Q: What does AFQMC on cohesion (with the RPA's size correction) give for LiNbO3-type ZnSnO3 [R3c, #161]?
A: The AFQMC atomization energy per atom is 4.42 eV atom⁻¹ and the correlation share of E_coh is 44 %.

Q: What does AFQMC on cohesion (with the RPA's size correction) give for Si-I?
A: The AFQMC atomization energy per atom is 4.758 eV atom⁻¹ and the correlation share of E_coh is 37 %.
As measured, it has a cohesive energy of 456 kJ/mol (heat of atomization).